First-principles data

formula & space group & theory & result \\
\hline
Ag4Zn5Ga2 & P2/m & r2SCAN & EFG V$_{zz}$ (Ga) 4.82 ×10²¹ V/m²; gallium electric field gradient (EFG) asymmetry parameter 0.54; absolute value of eQV_zz/h at the gallium nucleus 19.9 MHz; maximum gallium nuclear quadrupole resonance (NQR) frequency 10.4 MHz \\
Ca$_2$Sc$_2$Sb$_2$O & I4/mmm, tetragonal & r2SCAN & EFG V$_{zz}$ (Ca) 0.46 ×10²¹ V/m²; calcium electric field gradient (EFG) asymmetry parameter 0.02; absolute value of eQV_zz/h at the calcium nucleus 0.451 MHz; maximum calcium nuclear quadrupole resonance (NQR) frequency 0.097 MHz; EFG V$_{zz}$ (Sc) -3.39 ×10²¹ V/m²; scandium electric field gradient (EFG) asymmetry parameter 0.74 \\